hybrid DFT (HSE06) gives the neutral Sc vacancy (6-fold site) in CoSc2Si2 (C2/m, No. 12) (periodic cell with 30 atoms) a N(E) within ~0.4 eV of E_F of 0.403 states/eV per atom.
HSE12 predicts that a neutral W vacancy (site 2 of 2) in TaNb3W2C3 (P3m1) (36-atom cell) has a N(E) within ~0.4 eV of E_F of 0.285 states/eV per atom.
SG4 gives neutral interstitial B in Ag3InLa3 (P-1, No. 2) (28-atom host supercell, chemical potentials taken from the elemental phases) (remark: doubtful: it includes the strain energy of another functional's geometry) a ΔE_f of 0.5 eV.
EAM (force field) predicts that W4Mo3 (C2/m) has an atomic volume of 16 Å³/atom.